Computed values

## hexagonal Fe3Cu3Sb2As (P-6, No. 174)
MS0 results
remark: not the ground state; doubtful: it includes the strain energy of another functional's geometry
formation enthalpy: 0.13 eV/atom

## cubic Y-Zr-Al compound YZrAl4 (F-43m, No. 216)
SOGGA11 results
formation enthalpy: -0.52 eV/atom

## MgCdHgZnO4 (Cm)
SCAN results
remark: doubtful: it includes the strain energy of another functional's geometry
formation enthalpy: -1.48 eV/atom

## tetragonal La-Fe-Sn compound La3FeSn (P4mm, No. 99)
PET-OMat-S (machine-learned potential) results
formation enthalpy: -0.36 eV/atom

## tetragonal copper thallium aluminum sulfide Cu2TlAlS4 (I-42m, No. 121)
DFT (PBEsol) results
formation enthalpy: -0.54 eV/atom

## rhombohedral CdY2SiO6 (R-3, No. 148)
AM05 results
formation enthalpy: -2.78 eV/atom

## rhombohedral cobalt niobium oxide CoNbO3 (R-3, No. 148)
SOGGA results
formation enthalpy: -1.82 eV/atom

## Ti6MoSn (Pm-3)
DFT (r2SCAN) results
formation enthalpy: -0.11 eV/atom

## tetragonal gold cobalt tin sulfide Au2CoSnS4 (I-42m, No. 121)
r²SCAN+rVV10 results
formation enthalpy: -0.13 eV/atom

## tetragonal Ti-Co compound Ti2Co (I4/mmm, No. 139)
DFT (LDA) results
formation enthalpy: -0.35 eV/atom

## orthorhombic ordered Sc0.5Ga0.5N (Amm2, No. 38)
optB88-vdW results
remark: doubtful: it includes the strain energy of another functional's geometry
formation enthalpy: -1.16 eV/atom

## CsK4H5 (C2/m)
DFT (LDA) results
remark: doubtful: it includes the strain energy of another functional's geometry
formation enthalpy: -0.29 eV/atom

## trigonal Cd5MgSe4Te2 (P3m1, No. 156)
DFT (LDA) results
remark: doubtful: it includes the strain energy of another functional's geometry
formation enthalpy: -0.56 eV/atom

## trigonal indium aluminum nitride In5AlN6 (P3m1, No. 156)
DFT (r2SCAN) results
formation enthalpy: -0.28 eV/atom

## orthorhombic HfGeSi2O8 (Immm, No. 71)
MS0 results
formation enthalpy: -2.63 eV/atom

## NiB2 (Pmmn)
RPA@r²SCAN results
remark: doubtful: it includes the strain energy of another functional's geometry
formation enthalpy: 0.11 eV/atom